{"formula": "amorphous HfF4 model", "case": "reaction Hf(OCH3)2* + F* + CH3OH(g) → Hf(OCH3)3* + HF(g) at a top Hf atom (originally bonded to 6 F), 1.39 nm² supercell", "xc": "rev-vdW-DF2//r2SCAN+rVV10", "remark": "not checked against measurements; one site of one small amorphous model", "reaction energy of the ligand's uptake [eV]": 0.27}
{"formula": "Mg-substituted polar orthorhombic ZrO2 with Mg on 6.25% of cation sites and 3.12% of the O sites vacant to compensate it", "case": "εxx = εyy = 0% referred to the polar phase's (001) plane, this phase's own lowest-energy orientation, one SQS realization, Zr30Mg2O62", "xc": "r2SCAN+rVV10", "remark": "not checked against measurements; the best-oriented polar phase is strongly distorted", "theoretical band gap (counting any defect levels) [eV]": 4.3}
{"formula": "gaseous TaF5(OH2)", "case": "name: aquapentafluorotantalum", "xc": "G0W0@ωB97X-D3(BJ)//ωB97X-D3(BJ)", "remark": "not checked against measurements", "binding energy of occupied level 1 (counted from the highest, with levels of like energy grouped) [eV]": 14.3, "binding energy of occupied level 2 (counted from the highest, with levels of like energy grouped) [eV]": 14.8, "binding energy of occupied level 3 (counted from the highest, with levels of like energy grouped) [eV]": 15.0, "binding energy of occupied level 4 (counted from the highest, with levels of like energy grouped) [eV]": 15.4, "binding energy of occupied level 5 (counted from the highest, with levels of like energy grouped) [eV]": 15.9, "binding energy of occupied level 6 (counted from the highest, with levels of like energy grouped) [eV]": 16.7}
{"formula": "diamond cubic Si", "sg": "Fd-3m", "case": "Pt on Si's site next to interstitial Li, charge 0, spin 1/2, about C1 symmetry, nucleus: Si with 4 Si at 2.35 to 2.36 Å, 3.86 Å from the atom with the most spin, mean of 2 alike", "xc": "DD-PBE0 on HSE06 geometries", "remark": "the ground state is unsure; the isotropic part lacks core polarization", "isotropic ²⁹Si hyperfine coupling a [MHz]": -22.3, "axial ²⁹Si hyperfine coupling b (A∥ = a + 2b) [MHz]": -3.45}
{"formula": "sublimation 1/2 In2(CH2SiMe3)4(dmae)2(s) → InC12H32NOSi2(g) (CH2SiMe3 has SMILES C[Si](C)(C)[CH2-])", "case": "C2/c phase, molecular solid, 2 formula units in each primitive cell", "xc": "rev-vdW-DF2", "remark": "this method missed its lab check on differences between like compounds; this functional's sublimation energies depend on the pseudopotentials", "static sublimation energy (no vibrations) [kJ/mol]": 153.8, "sublimation enthalpy at 298 K (estimated as the static energy minus 2RT) [kJ/mol]": 148.8}
{"formula": "gaseous BHEt", "case": "name: ethylhydridoboron", "xc": "binary-encounter-Bethe (BEB) theory on Hartree-Fock orbitals with an ωB97M-V threshold", "remark": "this method missed its lab check", "peak total electron-impact ionization cross section [Å²]": 8.12}
{"formula": "OZn", "case": "substitutional Bi impurity at the Zn site (Bi_Zn), charge +2, spin 1/2, about C3v symmetry, nucleus: O with 3 Zn at 2.05 to 2.08 Å and 1 Bi at 2.10 Å, with the most spin, mean of 3 alike", "xc": "PBEsol on HSE06 geometries", "remark": "another electronic state than HSE06's; not a gapped ground state in this method", "isotropic ¹⁷O hyperfine coupling a [MHz]": -21.7, "axial ¹⁷O hyperfine coupling b (A∥ = a + 2b) [MHz]": -11.7, "quadrupole coupling eQVzz/h of ¹⁷O [MHz]": -2.61, "net spin on the atom (in its Voronoi cell) [electrons]": 0.074}
{"formula": "monoclinic Ga2O3", "case": "substitutional P impurity at the O site (P_O), charge +1, at a 3-fold site of O, Cs symmetry, atom: the defect's P, with 1 O and 3 Ga as neighbours", "xc": "RPBE at r2SCAN's lattice", "single-atom (Einstein) wavenumber (stiffest axis, with all other atoms held) [cm-1]": 480}
{"formula": "Mo3Si", "sg": "Pm-3n, #223", "case": "dissolved Ni, element-rich limits at μi = μi(pure element) or where a vacancy formation energy reaches zero, other compounds neglected", "xc": "PBEsol on r2SCAN geometries", "remark": "not checked against measurements", "equilibrium activation energy of diffusion as an interstitial, from its most stable site (Mo-rich) [eV]": 5.40, "equilibrium activation energy of diffusion as an interstitial, from its most stable site (Si-rich) [eV]": 4.42}
{"formula": "2H-Se2W", "sg": "P6_3/mmc, #194", "case": "substitutional Ti impurity at the W site (Ti_W), total magnetic moment 0 μB for q = 0 and 1 μB for q = -1", "xc": "HISS", "remark": "the spin is unsure", "mass-weighted displacement ΔQ between the charge states (0/-1) [amu^½ Å]": 1.39, "largest displacement of an atom between the charge states (0/-1) [Å]": 0.06}
{"formula": "wurtzite AlN with Mg and Zr substituting for 12.5% and 12.5% of all cations, respectively, and confined to every second (0001) plane", "case": "unstressed, Al36Mg6Zr6N48 simulation cell, collective (uniform) polarization switching through a layered hexagonal intermediate structure", "xc": "HSE06 on r2SCAN+rVV10 geometries", "remark": "not checked against measurements", "switching barrier [meV per formula unit]": 146.7}
{"formula": "α-cristobalite SiO2(101) with a single-silanol density of 4.9 nm⁻²", "case": "band of the bend of OH bonded to Si (2 modes per cell) at the reacting site after the step O-MoCl4* + SiH4 → O-MoHCl3* + SiH3Cl (earlier: MoCl5 binds at O-H and loses Cl as HCl), 1.6 nm² surface cell", "xc": "rev-vdW-DF2", "remark": "not checked against measurements; the product may have lower forms", "infrared intensity (per cell, field normal to the surface) [km/mol]": 66}
{"formula": "adlayer of iPr-dad on Ni/Si-terminated NiSi(010) (axes b < a < c)", "case": "1.73 nm² cell, iPr-dad: 1,4-diisopropyl-1,4-diazabutadiene", "xc": "rev-vdW-DF2", "work function (2.9 per nm²) [eV]": 3.40, "mean Bader charge per adsorbate (2.9 per nm²) [e]": -1.46}
{"formula": "the gas-phase dissociative ionization e⁻ + Y(OH)(OiPr)2 → Y(OiPr)2⁺ + OH + 2 e⁻", "xc": "r2SCAN-D4//ωB97X-D3(BJ)", "remark": "not checked against measurements", "thermochemical threshold energy at 0 K [eV]": 10.37}
{"formula": "amorphous In-Ga oxide (In:Ga = 1:5)", "case": "O atom (bonded to 1 In and 3 Ga; to 1 In and 2 Ga without the defect; 3.57 Å from the defect) at interstitial H (charge -1; as a hydroxyl; nearest metals Ga at 2.5 Å, Ga at 2.5 Å, Ga at 2.6 Å, Ga at 2.6 Å and Ga at 3.0 Å)", "xc": "DFT-r2SCAN", "remark": "such values missed their lab check; a learned potential made the glass; metals trap two of the electrons, and in HSE06 such forms are almost never as stable as charge +1", "quadrupole coupling C_Q of ¹⁷O [MHz]": -3.25, "field-gradient asymmetry η": 0.60}
{"formula": "4H-CSi", "case": "complex of a substitutional F impurity at the C site and a substitutional vanadium impurity at the Si site, 4H polytype, charge +3, spin 1/2, on the quasi-cubic site of C and the quasi-cubic site of Si, about C1 symmetry, nucleus: V with 4 C at 1.89 to 2.18 Å and 3 Si at 2.56 to 2.62 Å, part of the defect and with the most spin", "xc": "DFT-HSE06", "remark": "transition-metal guests' couplings missed their lab check; the orbital term is left out, and may be large", "principal ⁵¹V hyperfine value (smallest in size) [MHz]": 17.3, "principal ⁵¹V hyperfine value (middle in size) [MHz]": -54.2, "principal ⁵¹V hyperfine value (largest in size) [MHz]": -288, "core-polarization part of the isotropic ⁵¹V hyperfine coupling [MHz]": -238}
{"formula": "single Co adatom at an A step (with a square microfacet) of Re(0001)", "xc": "transition-state theory on PBEsol with r2SCAN+rVV10's prefactor", "remark": "the same calculation in r2SCAN+rVV10 missed its lab check on barriers; functionals disagree on its spin", "rate per path of descending the step by a hop (25 °C) [s⁻¹]": 0.0096, "rate per path of descending the step by a hop (100 °C) [s⁻¹]": 8.4, "rate per path of descending the step by a hop (250 °C) [s⁻¹]": 19000, "rate per path of descending the step by a hop (400 °C) [s⁻¹]": 1.4e+06}
{"formula": "a shorted capacitor of polar (Pca21) Hf0.5Zr0.5O2 (111) between Ru(0001) electrodes", "case": "6 cation planes thick, ordered alloy, hcp Ru strained to fit the film, abrupt single-domain model, polarization counted from cubic fluorite, with Pt in place of the metal of the electrode's first plane at its top interface, polarized toward the top interface, at the interface that the polarization points toward", "xc": "r2SCAN+rVV10", "remark": "not checked against measurements", "areal density of contacts from the film's O to the electrode's Pt [per nm²]": 4.4, "shortest length of contacts from the film's O to the electrode's Pt [Å]": 2.11, "mean length of contacts from the film's O to the electrode's Pt [Å]": 2.12, "areal density of contacts from the film's Hf to the electrode's Pt [per nm²]": 13.3, "shortest length of contacts from the film's Hf to the electrode's Pt [Å]": 2.94, "mean length of contacts from the film's Hf to the electrode's Pt [Å]": 3.32}
{"formula": "interstitial O near the interface of amorphous ZrO2 on amorphous Al2O3", "case": "4.4 Å into the amorphous ZrO2 from interface 2, bonded to 2 O + 1 Zr at charge +2, bonded to 3 Zr at charge -2", "xc": "DFT-r2SCAN", "remark": "one site in one model; one charge is only metastable; the glass itself may hold the carrier; the same calculation in HSE06 missed its lab check", "transition level above valence band of amorphous ZrO2 (+2/+1) [eV]": -0.24}
{"formula": "gas-phase protolysis Pt(CH3)3Cp + HCOOH → Pt(HCOO)(CH3)3 + CpH", "xc": "PBE0-D3(BJ)//ωB97X-D3(BJ)", "remark": "the same calculation in ωB97M-V missed its lab check on transition metals' reaction enthalpies", "reaction enthalpy at 298 K [kJ/mol]": 51.3}
{"formula": "amorphous Ga-Zn oxide (Ga:Zn = 1:5)", "case": "Ga atom (bonded to 4 O; 3.25 Å from the defect) at interstitial H (charge -1; as H on metal; nearest metals Zn at 1.6 Å, Zn at 1.7 Å, Zn at 2.8 Å, Zn at 3.1 Å and Zn at 3.2 Å)", "xc": "HSE06 on r2SCAN geometries", "remark": "such values missed their lab check; a learned potential made the glass; usually not the lowest form at this charge; includes a lasting rearrangement of the glass", "quadrupole coupling C_Q of ⁷¹Ga [MHz]": -14.2}
{"formula": "MoH2Cp2 adsorbed on Mo(321) precovered with 10.8 NH per nm²", "case": "1.67 nm² cell", "xc": "RPBE//rev-vdW-DF2", "remark": "the same calculation in rev-vdW-DF2 missed its lab check on clean surfaces; a pose with a barely broken bond is lower; an adsorbed state may be short-lived; an adsorbate's ring lies on the surface, and has nearly left its metal; it may split as it lands; it binds differently on the clean surface", "change in adsorption energy from the clean surface (positive if weaker) [eV]": 2.39}
{"formula": "B-O5Ta2", "case": "substitutional Co impurity at the Ta site (Co_Ta), chemical potentials referenced to the elemental phases", "xc": "DFT-HSE06", "remark": "an unsure finite-size correction; a hybrid suits this metal reservoir poorly; not checked against measurements", "formation energy with Fermi level at valence band top (charge +6) [eV]": 3.36}
{"formula": "amorphous HfO2 with 6.7 OH per nm², then modified (OH replaced by F: 3.3 per nm²)", "case": "recoil ejection of F from the surface, kick along the outward normal to the F atom, which has 2 F-Hf bonds to the surface and lies 1.93 Å below the highest atom, 1.19 nm² cell at 0 K, one trajectory after a recoil of 9.932 eV", "xc": "r2SCAN molecular dynamics", "remark": "the fragment may still share charge with the slab where its flight was stopped; a learned potential made the glass", "force pulling the F back (at 48.13 fs) [eV/Å]": 0.76, "force pulling the F back (at 58.63 fs) [eV/Å]": 0.56, "force pulling the F back (at 69.13 fs) [eV/Å]": 0.34}
{"formula": "gaseous Pd(PF3)", "case": "name: (trifluorophosphine)palladium", "xc": "G0W0@ωB97X-D3(BJ)//ωB97X-D3(BJ)", "remark": "not checked against measurements", "binding energy of occupied level 1 (counted from the highest, with levels of like energy grouped) [eV]": 8.6, "binding energy of occupied level 2 (counted from the highest, with levels of like energy grouped) [eV]": 9.3, "binding energy of occupied level 3 (counted from the highest, with levels of like energy grouped) [eV]": 10.0, "binding energy of occupied level 4 (counted from the highest, with levels of like energy grouped) [eV]": 13.6, "binding energy of occupied level 5 (counted from the highest, with levels of like energy grouped) [eV]": 15.4, "binding energy of occupied level 6 (counted from the highest, with levels of like energy grouped) [eV]": 15.8}
{"formula": "single Co adatom on the Rh(110) surface", "xc": "r2SCAN+rVV10", "remark": "this method missed its lab check on barriers; the slab's magnetism may be an artefact", "hopping diffusion barrier in the easiest direction [eV]": 0.443, "hopping diffusion barrier in the second easiest direction [eV]": 1.363, "barrier for exchange with a surface atom [eV]": 0.595}
{"formula": "amorphous In-Zn-O with In:Zn = 5:1", "case": "O atom (bonded to 3 In; 3.34 Å from the defect) at interstitial H (charge +1; as a hydroxyl; nearest metals In at 2.6 Å, In at 2.7 Å, In at 2.8 Å, In at 2.9 Å and In at 3.0 Å)", "xc": "DFT-r2SCAN", "remark": "not checked against measurements; a learned potential made the glass; without the cell's charged background, about 0.2 eV higher per unit of positive charge; with the core hole its sign may differ", "initial-state O 1s binding-energy shift (relative to its element's mean in the defect-free film) [eV]": -0.26, "initial-state O 1s binding-energy shift (relative to the same atom without the defect) [eV]": 0.07}
{"formula": "BeO", "sg": "P6_3mc, #186", "case": "hexagonal wurtzite, shear plane (0001), shear direction [2-1-10], cell otherwise free to deform", "xc": "DFT-r2SCAN", "volume change (at 21% shear strain) [%]": 0.1, "volume change (at 24.5% shear strain) [%]": 0.0, "volume change (at 28% shear strain) [%]": -0.1, "volume change (at 31.5% shear strain) [%]": -0.3, "volume change (at 35% shear strain) [%]": -0.5, "volume change (at 38.5% shear strain) [%]": -0.9}
{"formula": "Mg and Si co-doped wurtzite Al0.67Sc0.33N (4.17% and 4.17% of cation sites, respectively)", "case": "zero stress, single Al28Sc16Si2Mg2N48 SQS, lowest-energy unconstrained switching path found, 48 f.u. reversed", "xc": "DFT-PBEsol", "remark": "not checked against measurements", "switching barrier [meV per formula unit]": 60.4}
{"formula": "shorted thin-film capacitor of wurtzite-structured Ga0.67Sc0.33N(0001) with Ru-terminated RuAl(001) as top and bottom electrodes", "case": "8 cation planes thick, ordered alloy with zigzag chains of the rarer cation, CsCl-type RuAl strained to fit the film, single domain, planes counted from the interface that the polarization points away from", "xc": "r2SCAN+rVV10", "remark": "not checked against measurements; an interface reacted", "density of states at the Fermi level in cation plane 1 [per eV per cation]": 0.064, "density of states at the Fermi level in cation plane 2 [per eV per cation]": 0.0053, "density of states at the Fermi level in cation plane 3 [per eV per cation]": 0.00071, "density of states at the Fermi level in cation plane 4 [per eV per cation]": 0.00022, "density of states at the Fermi level in cation plane 5 [per eV per cation]": 0.00069, "density of states at the Fermi level in cation plane 6 [per eV per cation]": 0.0058}
{"formula": "the reaction CH3CH2CH2CH* → CH3CH2CH2C* + H* on Al-terminated Ni2Al3(10-11)", "xc": "optB88-vdW//rev-vdW-DF2", "remark": "not checked against measurements", "reaction energy (each species adsorbed separately) [eV]": -0.43}
{"formula": "gaseous Ge(allyl)Me3", "case": "name: (allyl)trimethylgermane", "xc": "binary-encounter-Bethe (BEB) theory on G0W0 levels//ωB97X-D3(BJ)", "remark": "not checked against measurements", "electron-impact ionization rate coefficient (Maxwellian electrons, kT = 2 eV) [m³/s]": 5.8e-16, "electron-impact ionization rate coefficient (Maxwellian electrons, kT = 3 eV) [m³/s]": 4.6e-15, "electron-impact ionization rate coefficient (Maxwellian electrons, kT = 5 eV) [m³/s]": 3e-14, "electron-impact ionization rate coefficient (Maxwellian electrons, kT = 10 eV) [m³/s]": 1.6e-13}